Computed values

- Cd2 Mg1 S1 Te2(11-20) surface (P3m1, No. 156), 4.4 Å slab: HSEsol conduction band minimum below the vacuum level 3.3 eV
- D03 Fe3Ga, Sn_Fe (next to 4 Fe and 4 Ga), 1 of 24 replaced: r2SCAN electron spin polarization in an energy window around EF -50.79 %, total spin moment ms of the cell 58.64 Bohr magnetons, max. atomic spin moment ms 2.741 Bohr magnetons
- ordered In0.75Ga0.25Se0.75S0.25, neutral V_Se (site 3 of 3) in a sheet, supercell size: 32 atoms: r2SCAN+D3(BJ)-ATM (remark: doubtful) ionization potential (IP) 5.8 eV
- Ac1 Cs1 S2 (R-3m, No. 166): r2SCAN+rVV10 formation energy -2.3 eV per atom
- Na2 Pd1 Se2(100) surface (Cmc2_1, No. 36), 5.5 Å slab: r2SCAN specific surface energy 0.9 J m⁻²
- Ir1 Sc1 Ti1, (001)-oriented slab, about 8 Å thick, orientation given in the ordered crystal's axes, with lanthanum in place of the outermost scandium: PBEsol magnetic moment per atom 0.1 Bohr magnetons per atom
- As4 Ca1 In2 Sr2(110) surface (C2/m, No. 12), 8.1 Å slab: PBEsol avg. NN distance rNN 2.726 Å, height difference between the highest and lowest nuclei in the film 7.513 Å, smallest interatomic separation 2.484 Å
- ordered BeHg4Se3Te1.5S0.5 (C2, No. 5): r2SCAN formation energy -0.3 eV per atom
- Cu4 La3 Pt2 (C2/m, No. 12): PBEsol formation energy -0.5 eV per atom
- RbAlO2 (I-42d), (110) surface, 4.0 Å film: r2SCAN+D3(BJ)-ATM ionization potential (IP) 4.7 eV
- MgLa2P2, (100) film, about 12 Å thick (on the ordered crystal's own axes), with Sc for the outermost La: PBEsol DOS within ~0.2 eV of EF 0.566 states/eV per atom
- Hg1 S2 Tl4(100) surface (P-1, No. 2), 15.5 Å slab: HSE06 theoretical direct band gap 1.804 eV
- Sb1 Se4 Ti1, neutral V_Se (next to 1 Sb and 2 Ti) in a sheet, supercell size: 36 atoms: HISS DOS within ~0.4 eV of EF 0.225 states/eV per atom
- In1 O7 Sc1 Si2 (C2, No. 5): PBEsol static k value 10
- Ag2 S3 Si1(100) surface (Cmc2_1, No. 36), 11.4 Å slab: HSE06 ionization potential (IP) 6.4 eV
- Fe2 Ni6 Pd1(001) surface (C2/m, No. 12), 14.3 Å slab: EAM (force field) specific surface energy 2.1 J m⁻²